DFT results

compound; space group; system; method; unrelaxed separation energy at an opening displacement of 0.15 Å [J m⁻²]; unrelaxed separation energy at an opening displacement of 0.3 Å [J m⁻²]; unrelaxed separation energy at an opening displacement of 0.45 Å [J m⁻²]; unrelaxed separation energy at an opening displacement of 0.6 Å [J m⁻²]; unrelaxed separation energy at an opening displacement of 0.8 Å [J m⁻²]; unrelaxed separation energy at an opening displacement of 1.05 Å [J m⁻²]
Si; Fd-3m; cleavage on the (100) plane, cut between atomic planes 1.36 Å apart; r2SCAN; 0.105; 0.392; 0.817; 1.321; 1.992; 2.688